* Zr5In2Cd (I4/mmm): r2SCAN density of states within about 0.2 eV of the Fermi level 0.793 states/eV per atom
* In5Ag8Ni (Amm2), -1% biaxial strain in the (001) plane: r2SCAN longest distance from Ni to its first shell of neighbours 3.079 Å, strain normal to the (001) plane 1.142 %
* NiAu2InBi (P3m1), on the lattice of PdAu2InBi: LDA density of states within about 0.2 eV of the Fermi level 0.578 states/eV per atom
* TiFr2H6 (P-3m1), on the lattice of Fr2HfH6: HSE06 elastic constant C33 10.15 GPa, elastic constant C44 4.24 GPa, Poisson's ratio (Hill average) 0.250, longitudinal speed of sound in a polycrystal 1.831 km/s, transverse speed of sound in a polycrystal 1.057 km/s, elastic Debye temperature 126.0 K
* Pt2MoSe3Te3 (P3m1): PBEsol+DMFT largest lasting moment of a d shell in the paramagnet 0.449 μB, largest instantaneous moment of a d shell 1.939 μB, mass enhancement of the quasiparticles 1.212
* ordered RbK0.25Na0.25Li0.5Te (I-42m), on the lattice of Rb4NaAgLi2Te4: PBEsol elastic constant C33 34.79 GPa, elastic constant C44 6.25 GPa, Poisson's ratio (Hill average) 0.351, longitudinal speed of sound in a polycrystal 3.086 km/s, transverse speed of sound in a polycrystal 1.479 km/s, elastic Debye temperature 154.8 K
* rock-salt indium phosphide (Fm-3m): HSEsol calculated band gap 0.00 eV; vs measured: InP (zinc blende, F-43m): band gap 1.34 eV (300 K)
* NiK2Cl5 (I4mm), on the lattice of Rb2NiCl5: HISS calculated band gap 2.08 eV